Computed values

Task: estimate the r2SCAN meta-GGA result for BeAg₂GeO₄ [#82].
Answer: density 6.37 g/cm³, energy above competing phases 19 meV/atom and cohesive energy 4.57 eV/atom

Task: estimate the r2SCAN meta-GGA result for BiAg₃Te₃ [#148].
Answer: density 7.55 g/cm³, energy above competing phases 29 meV/atom and cohesive energy 2.66 eV/atom

Q: What does r2SCAN meta-GGA give for filled Re3B-type V₃PN?
A: The density is 5.99 g/cm³, the energy above competing phases is 17 meV/atom, the cohesive energy is 5.49 eV/atom and the states at Fermi level is 0.63 per eV per atom.

Task: estimate the r2SCAN meta-GGA result for LaSiO₃F [#190].
Answer: density 4.93 g/cm³, energy above competing phases -5 meV/atom and cohesive energy 6.64 eV/atom

Task: estimate the r2SCAN meta-GGA result for Tl₂Mg₇ [#162].
Answer: density 4.59 g/cm³, cohesive energy 1.79 eV/atom and states at Fermi level 0.35 per eV per atom

Task: estimate the r2SCAN meta-GGA result for GaNaK₂As₂ [#72].
Answer: density 3.25 g/cm³, energy above competing phases -47 meV/atom and cohesive energy 2.54 eV/atom
Experimentally, it has a density of 3.25 g/cm³ (X-ray density).

Q: What does r²SCAN+rVV10 give for Sr3Al2O6 [I4/mmm]?
A: The density is 4.88 g/cm³, the energy above competing phases is 26 meV/atom and the cohesive energy is 6.00 eV/atom.

Q: What does r²SCAN+rVV10 give for Ag₂GeTe₂S [#36]?
A: The density is 5.82 g/cm³, the energy above competing phases is 59 meV/atom and the cohesive energy is 3.17 eV/atom.

Task: estimate the r2SCAN meta-GGA result for NiCo₃Si₈ [#221].
Answer: density 5.06 g/cm³, energy above competing phases -10 meV/atom, cohesive energy 5.10 eV/atom and states at Fermi level 0.26 per eV per atom

Q: What does DFT (PBEsol) give for ZnAg₃Sc₄ [#123]?
A: The density is 6.21 g/cm³, the energy above competing phases is -1 meV/atom and the states at Fermi level is 0.78 per eV per atom.

Q: What does r2SCAN meta-GGA give for rock-salt YbTe?
A: The density is 8.08 g/cm³, the energy above competing phases is -217 meV/atom, the cohesive energy is 3.97 eV/atom and the states at Fermi level is 0.38 per eV per atom.

Task: estimate the r2SCAN meta-GGA result for SiTeS [#14].
Answer: density 3.32 g/cm³, energy above competing phases 24 meV/atom and cohesive energy 3.71 eV/atom

Q: What does r2SCAN meta-GGA give for InLa₃C [#221]?
A: The density is 6.23 g/cm³, the energy above competing phases is 6 meV/atom, the cohesive energy is 4.82 eV/atom and the states at Fermi level is 0.55 per eV per atom.

Q: What does r²SCAN+rVV10 give for SrSe [#216]?
A: The density is 3.37 g/cm³ and the cohesive energy is 4.33 eV/atom.
Experiment gives SrSe (Fm-3m) a cohesive energy of 776 kJ/mol (heats of formation). Experiment gives SrSe (phase not stated) a density of 4.54 g/cm³ (cubic).

Task: estimate the r2SCAN meta-GGA result for TiTl₂O₃ [#62].
Answer: density 7.22 g/cm³, energy above competing phases -49 meV/atom and cohesive energy 4.97 eV/atom

Q: What does r²SCAN+rVV10 give for Bi₂₅TlO₃₉ [#1]?
A: The density is 9.49 g/cm³, the energy above competing phases is 9 meV/atom and the cohesive energy is 4.04 eV/atom.